Computed values

Within LC-ωPBE, CsCdSb (P63/mmc, #194) is found to have a computed band gap of 4.9 eV.

Within PBEsol+DMFT, Ti2ZrS5Se (P3m1, #156) is found to have a largest lasting moment of a d shell in the paramagnet of 0.034 μB, a largest instantaneous moment of a d shell of 1.451 μB and a mass enhancement of the quasiparticles of 1.030.